First-principles data

MnIr₇ in Fm-3m / r2SCAN meta-GGA / ρ_calc 20.61 g cm⁻³ / cohesive energy 6.78 eV atom⁻¹
ScWAs3 in Cm / r2SCAN+rVV10 / formation energy from the elements -0.61 eV atom⁻¹
ThFe₃Ni₂ in P6/mmm / r2SCAN with spin-orbit coupling, self-consistent / self-consistent r2SCAN magnetocrystalline anisotropy constant K -2.48 MJ/m³ / self-consistent r2SCAN magnetic anisotropy energy per magnetic atom -0.460 meV
Ba₂Sb₂O₅ in Pnma / r2SCAN meta-GGA / magnetic moment 0.00 Bohr magnetons per atom
WO₂I₂ in C2/c / r2SCAN+D4 / mean atomic volume 24.8 Å^3/atom
Sr₆Sn₂NF(2 2 1) slab in Fm-3m / r2SCAN+rVV10 / specific surface energy 0.88 J m-2
Ni₂Pd₂Pt in R-3m / r2SCAN meta-GGA / magnetic moment 0.00 Bohr magnetons per atom
HoCCl₆ in P2/m / r2SCAN+rVV10 (remark: 4f moments left out) / magnetic moment 0.00 Bohr magnetons per atom
Y3BiO6 in P-1 / r2SCAN+rVV10 / ρ_calc 6.22 g cm⁻³ / decomposition energy ΔEd (compound minus competing phases) 37 meV per atom / cohesive energy 6.52 eV atom⁻¹
CoSi(1 0 -2) slab in P2₁/c, spin-unpolarized / r2SCAN meta-GGA / work function 4.94 eV [expt.: CoSi (P213): work function 4.87 eV (polycrystal)]
Rb₆As₂TeSe₃S₄(0 1 1) slab in P2₁/m / r2SCAN meta-GGA / specific surface energy 0.19 J m-2
Mn3WO6 in R3 / r2SCAN+U / formation energy from the elements -2.13 eV atom⁻¹